Computed values

Crystal; Space group; System; Functional; Result
CdKAs; P4/nmm, #129; temperature: 300, doping: 20; r2SCAN; "N_v*K* for electrons (n = 10²⁰ cm⁻³, T = 300 K) 2.0; thermoelectric power factor (PF) anisotropy ratio, best/worst axis, with electron doping optimized for the best axis (T = 300 K) 1.3; p-type Fermi surface complexity factor N_v*K* at 10²⁰ cm⁻³ and 300 K 2.6; p-type power factor anisotropy at 300 K (best-axis peak over worst-axis value at the same doping) 534.3"
Bi2Zn2LiK; P-3m1, #164; temperature: 300, doping: 20; r2SCAN; "N_v*K* for electrons (n = 10²⁰ cm⁻³, T = 300 K) 4.3; thermoelectric power factor (PF) anisotropy ratio, best/worst axis, with electron doping optimized for the best axis (T = 300 K) 33.4; p-type Fermi surface complexity factor N_v*K* at 10²⁰ cm⁻³ and 300 K 13.0; p-type power factor anisotropy at 300 K (best-axis peak over worst-axis value at the same doping) 11.3; two-signed Seebeck coefficient at 300 K 0 μV/K"